Computed values

monoclinic Co2Hf3Sc2 (space group C2/m, No. 12); r2SCAN; elastic constant (C11) 153 GPa; elastic constant (C12) 65.6 GPa; elastic constant (C13) 71.9 GPa; elastic constant (C22) 168 GPa; elastic constant (C23) 67.8 GPa; elastic constant (C33) 159 GPa